Relaxed structures from a DFT study of a Si vacancy near the interface of pseudomorphic Si0.5Ge0.5 on Si(001)

They can include metastable forms and reference structures, such as a clean host or a free molecule. Learned potentials proposed many of the starting structures, and made any amorphous part.

A periodic cell (Ge120Si359, charge +1, net moment 1 μB), relaxed in HSE06:
479
Lattice="12.174 12.174 0 -12.174 12.174 0 0 0 33.1968" pbc="T T T"
Si -0.58 1.81 0.671
Ge -1.834 5.468 0.662
Ge 1.83 6.663 0.714
Si -6.713 7.962 0.686
Si 5.461 7.96 0.684
Ge -3.066 9.158 0.695
Ge 9.114 9.157 0.703
Ge 0.623 10.304 0.699
Si -7.909 11.566 0.723
Si 4.268 11.564 0.724
Ge -4.274 12.765 0.68
Ge 7.911 12.764 0.689
Si -0.588 13.985 0.674
Si -9.131 15.186 0.725
Si 3.042 15.189 0.733
Si -5.512 16.423 0.654
Si 6.672 16.435 0.67
Ge -1.835 17.637 0.667
Ge 1.831 18.836 0.717
Ge 0.628 22.479 0.701
Ge 6.068 6.098 2.04
Ge -1.179 3.623 2.093
Si 2.412 4.807 2.106
Ge -6.102 6.107 2.05
Ge -2.392 7.315 2.126
Si 1.226 8.49 2.123
Si -7.283 9.76 2.093
Si 4.893 9.758 2.094
Si -3.7 10.959 2.12
Si 8.477 10.957 2.127
Ge -12.149 12.19 2.113
Ge 0.023 12.189 2.111
Si -8.523 13.375 2.108
Si 3.653 13.374 2.109
Ge -4.93 14.62 2.103
Ge 7.249 14.622 2.107
Ge -1.18 15.795 2.099
Si 2.411 16.982 2.112
Ge -2.39 19.485 2.13
Si 1.227 20.665 2.125
Si 0.625 4.254 3.517
Ge 4.226 5.47 3.496
Ge -4.279 6.729 3.526
Si -0.54 7.876 3.517
Ge -9.118 9.149 3.509
Ge 3.055 9.148 3.507
Si -5.496 10.363 3.508
Si 6.678 10.36 3.51
Ge -1.862 11.553 3.506
Ge 10.316 11.554 3.51
Si -10.31 12.787 3.514
Si 1.863 12.786 3.513
Si -6.734 13.961 3.515
Si 5.442 13.96 3.516
Ge -3.053 15.212 3.519
Ge 9.126 15.214 3.521
Si 0.624 16.428 3.521
Ge 4.227 17.646 3.499
Ge -4.283 18.897 3.521
Si -0.539 20.049 3.519
Ge 1.222 2.427 4.943
Si 0.023 6.062 4.884
Si 3.645 7.303 4.898
Si -4.891 8.565 4.894
Si 7.281 8.56 4.891
Ge -1.183 9.698 4.905
Si -9.708 11.005 4.905
Si 2.466 11.004 4.903
Si -6.097 12.17 4.898
Si 6.078 12.169 4.898
Ge 1.223 14.599 4.943
Ge -7.315 15.79 4.942
Ge 4.861 15.79 4.943
Si 0.023 18.236 4.887
Si 3.646 19.479 4.9
Ge -1.182 21.871 4.907
Ge -3.679 4.872 4.965
Ge -2.454 13.383 4.992
Ge 9.722 13.384 4.994
Ge -3.681 17.044 4.964
Ge -1.78 5.478 6.348
Ge 1.842 6.66 6.312
Ge -6.702 7.905 6.29
Ge 5.471 7.903 6.29
Ge -3.056 9.091 6.323
Ge 0.643 10.423 6.334
Si -7.909 11.6 6.277
Si 4.264 11.599 6.276
Si -4.331 12.791 6.328
Si 7.843 12.791 6.328
Ge -1.781 17.651 6.346
Ge 1.842 18.835 6.312
Ge -3.057 21.262 6.321
Ge 0.644 22.597 6.335
Si -0.6 1.816 6.377
Si 3.034 3.057 6.367
Si -0.601 13.989 6.376
Si 3.035 15.23 6.366
Si -5.492 16.391 6.355
Si 6.684 16.393 6.355
Si -1.182 3.627 7.726
Si 2.463 4.851 7.749
Ge 1.202 8.526 7.737
Ge -7.323 9.782 7.701
Ge 4.85 9.781 7.7
Ge -3.625 10.991 7.723
Ge 8.548 10.989 7.722
Ge -8.518 13.392 7.747
Ge 3.656 13.391 7.746
Si -4.915 14.589 7.717
Si 7.259 14.589 7.717
Si -1.182 15.8 7.725
Si 2.464 17.025 7.748
Ge 1.202 20.7 7.737
Si 0.006 0.043 7.788
Si -2.455 7.28 7.759
Si 0.007 12.216 7.787
Ge -6.093 18.226 7.753
Ge 6.082 18.228 7.754
Si -2.456 19.453 7.758
Si -4.252 6.699 9.127
Si -1.793 11.553 9.143
Si 10.379 11.552 9.142
Si -6.69 14.044 9.149
Si 5.483 14.044 9.149
Ge -3.047 15.191 9.077
Ge 9.126 15.192 9.078
Si -4.254 18.87 9.125
Ge 0.629 4.241 9.16
Si 4.244 5.445 9.154
Ge -0.65 7.908 9.184
Ge -9.14 9.157 9.181
Ge 3.034 9.157 9.182
Ge -5.474 10.375 9.153
Ge 6.698 10.374 9.153
Si -10.357 12.8 9.164
Si 1.818 12.799 9.164
Ge 0.629 16.415 9.159
Si 4.245 17.62 9.153
Ge -0.65 20.08 9.182
Ge -3.659 4.874 10.518
Si -9.772 11.005 10.537
Si 2.402 11.006 10.539
Si -7.34 15.819 10.539
Si 4.832 15.819 10.538
Ge -3.658 17.047 10.518
Si 1.266 2.421 10.577
Si 0.037 6.082 10.565
Ge 3.662 7.267 10.584
Ge -4.857 8.505 10.57
Ge 7.314 8.502 10.566
Si -1.26 9.76 10.557
Ge -6.064 12.244 10.581
Ge 6.108 12.244 10.58
Ge -2.435 13.361 10.554
Ge 9.736 13.36 10.553
Si 1.268 14.595 10.575
Si 0.037 18.255 10.563
Ge 3.662 19.442 10.583
Si -1.261 21.932 10.554
Ge -1.803 5.5 11.949
Ge 0.585 10.374 11.941
Ge -1.801 17.673 11.948
Ge 0.584 22.545 11.938
Ge -0.572 1.813 11.975
Si 3.054 3.055 11.962
Si 1.823 6.641 11.97
Si -6.681 7.889 11.972
Si 5.493 7.888 11.973
Si -3.048 9.198 11.967
Si 9.124 9.192 11.961
Ge -7.959 11.612 11.954
Ge 4.214 11.613 11.957
Si -4.236 12.802 12.017
Si 7.935 12.801 12.016
Ge -0.569 13.988 11.975
Si 3.052 15.231 11.962
Ge -5.505 16.4 11.96
Ge 6.666 16.401 11.957
Si 1.822 18.815 11.97
Ge 1.22 8.491 13.341
Ge -7.285 9.735 13.342
Ge 4.89 9.734 13.344
Ge 1.219 20.665 13.341
Ge -1.217 3.663 13.416
Si 2.437 4.854 13.366
Ge 6.062 6.082 13.419
Ge -2.482 7.352 13.369
Si -3.607 10.996 13.37
Si 8.562 10.989 13.361
Si -0.015 12.163 13.395
Si 12.158 12.159 13.391
Si -8.525 13.441 13.357
Si 3.646 13.445 13.359
Si -4.836 14.605 13.386
Si 7.331 14.605 13.383
Ge -1.212 15.838 13.415
Si 2.436 17.029 13.367
Ge 6.058 18.257 13.417
Ge -2.481 19.524 13.367
Ge -10.345 12.798 14.747
Si 0.64 4.283 14.763
Si 4.214 5.458 14.799
Si -4.267 6.672 14.796
Ge -0.631 7.96 14.808
Ge 3.065 9.083 14.797
Ge -5.437 10.389 14.776
Ge 6.738 10.386 14.777
Si -1.812 11.579 14.775
Si 10.356 11.565 14.762
Ge 1.827 12.804 14.754
Ge -6.69 14.013 14.782
Ge 5.478 14.019 14.785
Si 9.094 15.249 14.787
Si -3.07 15.25 14.789
Si 0.64 16.46 14.768
Si 4.211 17.635 14.8
Si -4.261 18.845 14.8
Ge -0.631 20.131 14.809
Ge 3.065 21.257 14.797
Ge 1.222 2.475 16.195
Si -3.666 4.876 16.178
Ge 0.014 6.079 16.195
Si 3.658 7.256 16.202
Ge -4.857 8.503 16.199
Ge 7.323 8.502 16.204
Si -1.228 9.8 16.195
Ge -9.728 10.958 16.206
Ge 2.443 10.96 16.206
Si -6.086 12.188 16.203
Si 6.081 12.188 16.2
Ge -2.436 13.421 16.186
Ge 9.723 13.402 16.163
Ge 1.223 14.658 16.207
Si -7.307 15.853 16.183
Si 4.86 15.86 16.19
Si -3.652 17.048 16.18
Ge 0.014 18.255 16.203
Si 3.655 19.431 16.204
Si -1.228 21.97 16.195
Si -5.48 16.452 17.543
Si -0.62 1.841 17.578
Si -1.851 5.464 17.559
Si 1.85 6.707 17.589
Si -6.721 7.901 17.576
Si 5.458 7.901 17.573
Si -3.016 9.15 17.576
Si 0.582 10.37 17.58
Si -7.883 11.578 17.585
Si 4.287 11.581 17.583
Si -4.28 12.788 17.573
Si 7.885 12.789 17.568
Si -0.605 14.048 17.616
Si -9.094 15.238 17.577
Si 3.076 15.25 17.593
Si 6.68 16.462 17.553
Si -1.846 17.645 17.577
Si 1.849 18.884 17.596
Si -3.009 21.325 17.586
Si 0.584 22.537 17.578
Si -0.006 0.017 18.931
Si -1.23 3.658 18.933
Si 2.449 4.877 18.939
Si -6.099 6.1 18.949
Si -2.42 7.306 18.914
Si 1.213 8.538 18.927
Si -7.304 9.738 18.932
Si 4.866 9.74 18.926
Si -3.653 10.967 18.929
Si 8.512 10.97 18.927
Si -0.003 12.2 18.941
Si -8.509 13.403 18.933
Si 3.662 13.409 18.935
Si -4.872 14.627 18.917
Si 7.292 14.629 18.913
Si -6.082 18.262 18.929
Si -2.412 19.484 18.937
Si 1.216 20.713 18.935
Si -1.205 15.879 18.991
Si 2.445 17.067 18.965
Si 0.608 4.266 20.28
Si 4.271 5.485 20.297
Si -4.249 6.701 20.274
Si -0.604 7.91 20.286
Si -9.135 9.148 20.297
Si 3.037 9.151 20.287
Si -5.474 10.344 20.285
Si 6.691 10.352 20.285
Si -1.83 11.578 20.291
Si 10.336 11.59 20.283
Si -10.35 12.794 20.283
Si 1.828 12.809 20.291
Si -6.688 14.012 20.291
Si 5.48 14.019 20.292
Si -3.049 15.227 20.295
Si 9.117 15.226 20.282
Si 4.248 17.673 20.336
Si -4.253 18.882 20.282
Si -0.59 20.097 20.314
Si 0.637 16.519 20.373
Si 1.217 2.442 21.64
Si -3.651 4.877 21.642
Si 0.005 6.088 21.646
Si 3.65 7.317 21.642
Si -4.841 8.524 21.633
Si 7.298 8.527 21.642
Si -1.214 9.744 21.638
Si 2.431 10.977 21.648
Si -6.088 12.172 21.639
Si 6.083 12.184 21.641
Si 9.727 13.404 21.644
Si -3.642 17.059 21.645
Si -1.225 21.93 21.637
Si -9.753 10.962 21.653
Si -2.444 13.398 21.652
Si 1.216 14.635 21.66
Si -7.296 15.834 21.654
Si 4.872 15.839 21.664
Si 3.646 19.527 21.701
Si 0.078 18.389 21.794
Si -0.618 1.841 22.99
Si 3.046 3.045 23
Si -1.824 5.482 22.999
Si 1.829 6.698 23.003
Si -6.654 7.91 22.989
Si 5.474 7.925 23.002
Si -3.032 9.13 23.003
Si 9.122 9.154 22.991
Si 0.607 10.352 23.001
Si -7.92 11.56 22.994
Si 4.256 11.585 23.003
Si -4.269 12.778 23.005
Si 7.907 12.788 23.001
Si -0.613 14.003 23.006
Si 3.039 15.245 23.012
Si -5.466 16.443 23.008
Si 6.706 16.437 23.009
Si -1.804 17.653 23.008
Si 0.58 22.547 22.993
Si 1.908 19.074 23.26
Si -7.353 9.7 24.325
Si 12.16 12.185 24.347
Si -2.445 19.485 24.322
Si -1.217 3.659 24.36
Si 2.44 4.87 24.358
Si -6.079 6.082 24.367
Si 6.089 6.095 24.356
Si -2.43 7.303 24.362
Si 1.214 8.523 24.358
Si 4.861 9.75 24.358
Si -3.681 10.942 24.357
Si 8.508 10.962 24.361
Si -0.017 12.17 24.363
Si -8.527 13.385 24.351
Si 3.642 13.408 24.369
Si -4.872 14.606 24.361
Si 7.306 14.608 24.365
Si -1.217 15.824 24.37
Si 2.452 17.078 24.398
Si 2.906 21.083 25.495
Si -3.04 3.041 25.72
Si 0.615 4.252 25.716
Si 4.266 5.475 25.721
Si -4.253 6.686 25.721
Si -0.606 7.906 25.721
Si 3.04 9.13 25.715
Si -5.522 10.319 25.711
Si 6.687 10.346 25.718
Si -1.848 11.551 25.719
Si 10.334 11.584 25.705
Si -10.356 12.757 25.696
Si 1.816 12.778 25.718
Si -6.703 13.991 25.71
Si 5.482 13.986 25.721
Si -3.044 15.204 25.721
Si 0.618 16.416 25.719
Si 4.294 17.606 25.745
Si -4.262 18.868 25.738
Si -0.763 20.03 25.841
Si -9.796 10.821 26.921
Si 3.631 19.444 27.034
Si 1.221 2.415 27.067
Si -3.649 4.86 27.084
Si 0.003 6.077 27.079
Si 3.647 7.301 27.07
Si -4.879 8.509 27.07
Si 7.296 8.521 27.075
Si -1.225 9.731 27.079
Si 2.43 10.954 27.073
Si -6.109 12.152 27.057
Si 6.084 12.164 27.08
Si -2.446 13.376 27.081
Si 9.736 13.394 27.086
Si 1.218 14.598 27.087
Si -7.304 15.815 27.071
Si 4.889 15.79 27.1
Si -3.652 17.029 27.075
Si 0.035 18.231 27.092
Si -1.212 21.954 27.079
Si -7.964 11.486 28.344
Si -0.601 1.82 28.433
Si -1.823 5.469 28.439
Si 1.827 6.69 28.437
Si -6.715 7.899 28.407
Si 5.469 7.899 28.433
Si -3.056 9.123 28.435
Si 9.115 9.113 28.437
Si 0.606 10.345 28.431
Si 4.255 11.558 28.434
Si -4.283 12.763 28.427
Si 7.907 12.778 28.437
Si -0.612 13.986 28.437
Si -9.132 15.203 28.426
Si 3.047 15.205 28.443
Si -5.483 16.42 28.438
Si 6.707 16.415 28.45
Si -1.842 17.647 28.443
Si 0.628 22.51 28.421
Si 1.844 18.863 28.452
Si -8.545 13.337 29.736
Si -1.211 3.642 29.798
Si 2.44 4.86 29.789
Si -2.449 7.294 29.791
Si 1.216 8.523 29.791
Si -7.322 9.718 29.76
Si 4.866 9.728 29.783
Si -3.663 10.95 29.794
Si 8.526 10.959 29.794
Si -12.154 12.168 29.784
Si 0.009 12.167 29.798
Si 3.649 13.379 29.801
Si -4.883 14.585 29.792
Si 7.304 14.591 29.813
Si -1.21 15.812 29.796
Si 2.442 17.03 29.804
Si -6.095 18.247 29.79
Si 6.066 18.246 29.781
Si -2.44 19.472 29.799
Si 1.217 20.693 29.794
Si -4.285 6.69 31.144
Si -0.617 7.912 31.138
Si -5.504 10.338 31.132
Si 6.685 10.336 31.143
Si -1.825 11.564 31.141
Si 10.365 11.562 31.138
Si -6.729 13.965 31.126
Si -3.052 15.202 31.145
Si -0.611 20.085 31.146
Si 0.622 4.246 31.151
Si 4.258 5.467 31.162
Si -9.126 9.124 31.151
Si 3.047 9.124 31.152
Si -10.334 12.767 31.157
Si 1.834 12.769 31.17
Si 5.465 13.993 31.167
Si 9.137 15.201 31.156
Si 0.619 16.417 31.157
Si 4.26 17.644 31.17
Si -4.28 18.86 31.154
Si 1.24 2.424 32.521
Si -3.694 4.849 32.493
Si 0.004 6.084 32.477
Si 3.667 7.308 32.514
Si -4.906 8.516 32.498
Si 7.278 8.516 32.507
Si -1.222 9.739 32.49
Si -9.701 10.949 32.521
Si 2.473 10.947 32.526
Si -6.126 12.151 32.497
Si 6.06 12.155 32.508
Si -2.408 13.388 32.509
Si 9.774 13.385 32.512
Si 1.236 14.597 32.531
Si -7.338 15.794 32.51
Si 4.845 15.812 32.537
Si -3.692 17.017 32.495
Si 0.004 18.255 32.483
Si 3.666 19.484 32.517
Si -1.218 21.914 32.494

A periodic cell (Ge120Si359), relaxed in HSE06:
479
Lattice="12.174 12.174 0 -12.174 12.174 0 0 0 33.1968" pbc="T T T"
Si -5.508 16.427 0.637
Si -0.576 1.813 0.665
Ge -1.832 5.474 0.66
Ge 1.834 6.669 0.712
Si -6.715 7.97 0.674
Si 5.467 7.965 0.673
Ge -3.064 9.168 0.687
Ge 9.118 9.164 0.689
Ge 0.625 10.312 0.696
Si -7.907 11.572 0.71
Si 4.267 11.572 0.72
Ge -4.263 12.785 0.658
Ge 7.913 12.768 0.679
Si -0.585 14.001 0.66
Si -9.13 15.188 0.717
Si 3.036 15.201 0.723
Si 6.664 16.444 0.659
Ge -1.832 17.648 0.651
Ge 1.829 18.845 0.704
Ge 0.63 22.484 0.688
Ge -6.104 6.115 2.042
Ge 6.07 6.1 2.029
Ge -1.177 3.626 2.088
Si 2.413 4.809 2.101
Ge -2.39 7.323 2.121
Si 1.227 8.497 2.12
Si -7.282 9.767 2.084
Si 4.894 9.761 2.087
Si -3.696 10.975 2.105
Si 8.478 10.961 2.118
Ge -12.146 12.192 2.106
Ge 0.022 12.202 2.101
Si -8.522 13.378 2.101
Si 3.65 13.384 2.102
Ge -4.928 14.628 2.092
Ge 7.246 14.628 2.095
Ge -1.18 15.807 2.089
Si 2.408 16.993 2.105
Ge -2.389 19.492 2.119
Si 1.227 20.67 2.116
Si 0.626 4.256 3.513
Ge 4.229 5.473 3.489
Ge -4.279 6.734 3.52
Si -0.539 7.88 3.514
Ge -9.117 9.153 3.501
Ge 3.057 9.151 3.503
Si -5.492 10.372 3.496
Si 6.68 10.363 3.503
Ge -1.86 11.561 3.498
Ge 10.316 11.556 3.503
Si -10.308 12.789 3.509
Si 1.862 12.793 3.507
Si -6.732 13.965 3.507
Si 5.442 13.965 3.509
Ge -3.051 15.218 3.512
Ge 9.124 15.218 3.513
Si 0.623 16.435 3.516
Ge 4.226 17.651 3.493
Ge -4.281 18.9 3.512
Si -0.538 20.053 3.512
Ge 1.222 2.427 4.94
Si 0.023 6.064 4.882
Si 3.646 7.304 4.894
Si -4.89 8.572 4.886
Si 7.281 8.561 4.886
Ge -1.182 9.704 4.9
Si -9.707 11.007 4.901
Si 2.466 11.009 4.899
Si -6.095 12.174 4.892
Si 6.077 12.172 4.893
Ge 1.222 14.605 4.94
Ge -7.314 15.792 4.937
Ge 4.861 15.794 4.938
Si 0.023 18.241 4.884
Si 3.646 19.483 4.896
Ge -1.183 21.874 4.903
Ge -3.68 4.876 4.96
Ge -2.454 13.389 4.987
Ge 9.72 13.387 4.988
Ge -3.681 17.048 4.959
Ge -1.78 5.479 6.346
Ge 1.843 6.661 6.31
Ge -6.699 7.909 6.285
Ge 5.471 7.903 6.287
Ge -3.054 9.093 6.319
Ge 0.644 10.425 6.333
Si -7.908 11.601 6.274
Si 4.265 11.601 6.274
Si -4.33 12.793 6.325
Si 7.842 12.791 6.326
Ge -1.782 17.652 6.345
Ge 1.843 18.837 6.31
Ge -3.058 21.261 6.318
Ge 0.644 22.597 6.333
Si -0.601 1.816 6.374
Si 3.035 3.057 6.364
Si -0.6 13.991 6.374
Si 3.036 15.233 6.364
Si -5.492 16.392 6.352
Si 6.684 16.394 6.353
Si -1.183 3.626 7.725
Si 2.463 4.851 7.749
Ge 1.201 8.526 7.737
Ge -7.322 9.783 7.7
Ge 4.849 9.78 7.699
Ge -3.625 10.992 7.722
Ge 8.546 10.987 7.722
Ge -8.518 13.391 7.745
Ge 3.656 13.392 7.745
Si -4.916 14.589 7.716
Si 7.259 14.589 7.716
Si -1.183 15.801 7.726
Si 2.465 17.027 7.748
Ge 1.201 20.7 7.737
Si 0.005 0.042 7.786
Si -2.455 7.281 7.758
Si 0.007 12.217 7.787
Ge -6.094 18.225 7.753
Ge 6.083 18.23 7.753
Si -2.458 19.452 7.758
Si -4.251 6.698 9.129
Si 10.378 11.548 9.142
Si -1.794 11.552 9.144
Ge -3.048 15.19 9.079
Ge 9.126 15.19 9.079
Si -4.255 18.867 9.128
Ge 0.628 4.238 9.162
Si 4.244 5.441 9.156
Ge -0.65 7.906 9.186
Ge -9.14 9.155 9.181
Ge 3.034 9.154 9.184
Ge -5.474 10.374 9.155
Ge 6.697 10.368 9.156
Si -10.357 12.796 9.163
Si 1.819 12.798 9.165
Si -6.69 14.042 9.15
Si 5.483 14.042 9.15
Ge 0.63 16.414 9.16
Si 4.246 17.619 9.154
Ge -0.65 20.078 9.183
Ge -3.659 4.872 10.522
Si -9.774 11.002 10.539
Si 2.402 11.003 10.542
Si -7.34 15.814 10.543
Si 4.833 15.817 10.541
Ge -3.66 17.044 10.523
Si 1.267 2.416 10.578
Si 0.035 6.077 10.569
Ge 3.661 7.262 10.588
Ge -4.858 8.504 10.574
Ge 7.311 8.495 10.574
Si -1.262 9.758 10.56
Ge -6.065 12.242 10.585
Ge 6.108 12.24 10.583
Ge -2.438 13.359 10.558
Ge 9.736 13.356 10.556
Si 1.268 14.593 10.579
Si 0.037 18.253 10.567
Ge 3.662 19.44 10.586
Si -1.262 21.928 10.557
Ge 0.584 10.37 11.944
Ge 0.584 22.539 11.941
Ge -0.57 1.805 11.978
Ge -1.803 5.495 11.956
Si 1.822 6.633 11.976
Si -6.682 7.886 11.978
Si 5.49 7.875 11.985
Si -3.049 9.196 11.974
Si 9.123 9.186 11.967
Ge -7.961 11.606 11.958
Ge 4.215 11.606 11.962
Si -4.238 12.798 12.024
Si 7.936 12.794 12.02
Ge -0.571 13.986 11.977
Si -9.12 15.221 11.967
Si 3.053 15.227 11.967
Ge -5.507 16.393 11.967
Ge 6.667 16.396 11.964
Ge -1.802 17.669 11.953
Si 1.822 18.812 11.974
Ge 1.218 8.485 13.344
Ge 1.218 20.659 13.349
Ge -1.214 3.654 13.421
Si 2.437 4.843 13.373
Ge 6.055 6.067 13.437
Ge -2.486 7.348 13.376
Ge -7.287 9.73 13.351
Ge 4.89 9.726 13.351
Si -3.611 10.994 13.38
Si 8.562 10.982 13.367
Si -0.018 12.16 13.397
Si -8.527 13.432 13.365
Si 3.647 13.439 13.365
Si -4.84 14.599 13.397
Si 7.334 14.598 13.39
Ge -1.214 15.834 13.421
Si 2.434 17.025 13.374
Ge 6.056 18.253 13.424
Ge -2.483 19.517 13.376
Si -0.015 24.325 13.398
Si 0.643 4.268 14.773
Si 4.207 5.433 14.821
Si -4.271 6.668 14.807
Ge -0.631 7.953 14.814
Ge 3.063 9.073 14.802
Ge -5.442 10.383 14.789
Ge 6.74 10.377 14.785
Si -1.813 11.578 14.783
Si 10.359 11.554 14.771
Ge -10.345 12.785 14.758
Ge 1.824 12.8 14.756
Ge -6.695 14.001 14.794
Ge 5.481 14.011 14.792
Si -3.071 15.246 14.798
Si 9.101 15.236 14.794
Si 0.638 16.456 14.776
Si 4.209 17.631 14.809
Si -4.263 18.836 14.811
Ge -0.632 20.123 14.819
Ge 3.063 21.251 14.808
Ge 1.22 2.458 16.212
Si -3.659 4.866 16.178
Ge 0.018 6.069 16.198
Si 3.655 7.243 16.208
Ge -4.868 8.498 16.215
Ge 7.326 8.493 16.216
Si -1.231 9.795 16.2
Ge -9.731 10.948 16.224
Ge 2.437 10.953 16.205
Si -6.093 12.179 16.223
Si 6.084 12.179 16.208
Ge -2.435 13.42 16.199
Ge 9.729 13.387 16.176
Ge 1.222 14.652 16.212
Si -7.324 15.821 16.215
Si 4.86 15.853 16.194
Si -3.656 17.04 16.194
Ge 0.012 18.248 16.216
Si 3.65 19.425 16.218
Si -1.226 21.961 16.209
Si 6.689 16.45 17.549
Si -0.614 1.819 17.601
Si -1.844 5.451 17.561
Si 1.85 6.69 17.598
Si -6.732 7.897 17.598
Si 5.454 7.89 17.578
Si -3.018 9.144 17.582
Si 0.578 10.363 17.584
Si -7.889 11.562 17.611
Si 4.28 11.576 17.579
Si -4.28 12.783 17.584
Si 7.892 12.772 17.579
Si -0.603 14.052 17.631
Si -9.11 15.187 17.626
Si 3.074 15.246 17.597
Si -5.487 16.437 17.553
Si -1.849 17.64 17.593
Si 1.845 18.879 17.614
Si -3.005 21.312 17.602
Si 0.583 22.522 17.6
Si -1.228 3.645 18.939
Si -6.084 6.085 18.945
Si -2.411 7.296 18.912
Si 1.212 8.528 18.928
Si 4.854 9.735 18.92
Si -3.655 10.961 18.937
Si 8.516 10.953 18.948
Si -0.004 12.196 18.945
Si 3.66 13.403 18.934
Si -4.878 14.618 18.933
Si 7.296 14.618 18.913
Si -6.088 18.251 18.935
Si 2.444 4.856 18.953
Si -7.324 9.729 18.969
Si 12.166 12.165 18.967
Si -8.545 13.338 19.01
Si -1.196 15.885 19.016
Si 2.448 17.06 18.975
Si -2.408 19.476 18.962
Si 1.212 20.702 18.966
Si 0.609 4.238 20.294
Si 4.266 5.472 20.306
Si -4.234 6.69 20.27
Si -0.6 7.897 20.29
Si 3.032 9.145 20.289
Si -5.474 10.336 20.296
Si 6.672 10.347 20.278
Si -1.831 11.576 20.298
Si 10.336 11.571 20.317
Si 1.826 12.81 20.293
Si -6.696 13.994 20.309
Si 5.483 14.007 20.287
Si -3.051 15.23 20.307
Si 9.117 15.216 20.285
Si 4.274 17.651 20.324
Si -4.263 18.875 20.287
Si -10.386 12.678 20.404
Si 0.647 16.545 20.407
Si -0.591 20.092 20.354
Si 3.024 21.298 20.352
Si -3.646 4.868 21.643
Si 3.633 7.307 21.643
Si -4.809 8.516 21.627
Si 7.248 8.52 21.628
Si -1.202 9.74 21.639
Si 2.433 10.977 21.647
Si 6.079 12.177 21.64
Si 1.212 2.408 21.663
Si 0.003 6.069 21.65
Si -6.113 12.151 21.656
Si -2.45 13.396 21.659
Si 9.719 13.397 21.652
Si 1.218 14.638 21.663
Si -7.294 15.824 21.665
Si 4.885 15.822 21.657
Si -3.627 17.069 21.659
Si 3.699 19.486 21.694
Si -1.266 21.908 21.69
Si -9.867 10.798 21.853
Si 0.131 18.423 21.858
Si -0.625 1.808 23.004
Si -1.82 5.463 23.005
Si 1.821 6.689 23.007
Si -6.61 7.903 22.978
Si 5.447 7.916 23.004
Si -3.012 9.127 23.005
Si 9.046 9.139 22.98
Si 0.612 10.358 23.003
Si -7.945 11.517 23.023
Si 4.254 11.583 23.003
Si -4.28 12.771 23.01
Si 7.897 12.785 23.006
Si -0.617 14.018 23.009
Si -9.129 15.203 23.011
Si 3.053 15.24 23.006
Si -5.46 16.446 23.013
Si 6.711 16.432 23.008
Si -1.794 17.703 23.025
Si 2.033 19.127 23.324
Si 0.402 22.272 23.319
Si -7.287 9.682 24.337
Si -2.452 19.535 24.342
Si -1.217 3.637 24.369
Si 2.438 4.861 24.361
Si -6.061 6.078 24.366
Si 6.089 6.099 24.36
Si -2.419 7.295 24.363
Si 1.215 8.524 24.358
Si 4.854 9.75 24.358
Si -3.656 10.944 24.358
Si 8.494 10.965 24.365
Si -0.009 12.185 24.36
Si 12.114 12.15 24.384
Si -8.534 13.365 24.36
Si 3.649 13.41 24.366
Si -4.869 14.608 24.363
Si 7.305 14.608 24.367
Si -1.207 15.855 24.363
Si 2.49 17.071 24.385
Si -0.534 20.401 25.406
Si 2.964 20.991 25.394
Si -3.05 3.057 25.727
Si 0.616 4.24 25.719
Si 4.264 5.478 25.717
Si -4.243 6.693 25.723
Si -0.601 7.906 25.724
Si 3.033 9.141 25.717
Si -5.482 10.324 25.717
Si 6.677 10.347 25.72
Si -1.833 11.564 25.718
Si 10.286 11.624 25.749
Si -10.369 12.727 25.695
Si 1.815 12.812 25.715
Si -6.704 13.991 25.709
Si 5.485 13.984 25.722
Si -3.036 15.224 25.713
Si 0.626 16.498 25.699
Si 4.32 17.592 25.748
Si -4.259 18.889 25.72
Si -9.793 10.757 26.862
Si 0.05 18.464 26.876
Si 3.674 19.442 27.024
Si -1.247 21.951 27.034
Si 1.223 2.399 27.065
Si -3.648 4.874 27.088
Si 0.007 6.074 27.079
Si 3.643 7.307 27.068
Si -4.855 8.516 27.076
Si 7.286 8.524 27.076
Si -1.216 9.738 27.077
Si 2.426 10.977 27.068
Si -6.102 12.153 27.054
Si 6.081 12.166 27.082
Si -2.439 13.394 27.073
Si 9.708 13.43 27.109
Si 1.213 14.654 27.065
Si -7.299 15.821 27.068
Si 4.902 15.785 27.104
Si -3.64 17.059 27.06
Si -7.974 11.466 28.308
Si -1.771 17.749 28.318
Si -0.604 1.826 28.435
Si -1.819 5.473 28.442
Si 1.827 6.694 28.436
Si -6.694 7.904 28.402
Si 5.464 7.907 28.429
Si -3.039 9.131 28.439
Si 9.118 9.135 28.413
Si 0.61 10.361 28.429
Si 4.25 11.57 28.433
Si -4.277 12.775 28.419
Si -0.605 14.02 28.42
Si -9.129 15.202 28.419
Si 3.044 15.222 28.433
Si -5.469 16.435 28.424
Si 1.827 18.896 28.373
Si 0.61 22.506 28.365
Si 7.891 12.79 28.451
Si 6.712 16.421 28.455
Si -7.317 9.723 29.747
Si -8.542 13.325 29.714
Si -1.196 15.891 29.72
Si -1.208 3.647 29.8
Si 2.442 4.86 29.785
Si 6.079 6.08 29.783
Si -2.441 7.3 29.794
Si 1.218 8.532 29.787
Si 4.863 9.736 29.78
Si -3.657 10.963 29.788
Si 8.523 10.962 29.785
Si -12.147 12.159 29.757
Si 0.01 12.192 29.785
Si 3.644 13.395 29.794
Si -4.876 14.601 29.78
Si 7.298 14.601 29.824
Si 2.425 17.067 29.757
Si 6.073 18.255 29.779
Si -2.436 19.488 29.762
Si 1.218 20.706 29.755
Si -4.281 6.694 31.143
Si -0.612 7.922 31.138
Si -9.131 9.132 31.127
Si 3.047 9.132 31.15
Si -5.501 10.346 31.121
Si 6.686 10.349 31.136
Si -1.819 11.583 31.132
Si 10.37 11.565 31.12
Si -10.334 12.768 31.138
Si -6.726 13.967 31.107
Si -3.028 15.244 31.097
Si 0.618 16.44 31.125
Si 4.245 17.662 31.144
Si -4.268 18.872 31.129
Si -0.608 20.095 31.116
Si 0.625 4.253 31.15
Si 4.26 5.471 31.155
Si 1.833 12.781 31.164
Si 5.456 14.006 31.168
Si 9.139 15.206 31.158
Si 1.243 2.424 32.51
Si -3.692 4.854 32.492
Si 0.008 6.092 32.476
Si 3.669 7.313 32.508
Si -4.904 8.525 32.49
Si 7.282 8.522 32.491
Si -1.22 9.754 32.483
Si -9.698 10.954 32.506
Si 2.472 10.957 32.52
Si -6.122 12.16 32.487
Si 6.055 12.163 32.504
Si -2.399 13.423 32.478
Si 9.781 13.384 32.503
Si 1.233 14.619 32.511
Si -7.337 15.793 32.498
Si 4.832 15.832 32.523
Si -3.688 17.031 32.476
Si 0.005 18.269 32.462
Si 3.662 19.497 32.502
Si -1.213 21.917 32.477
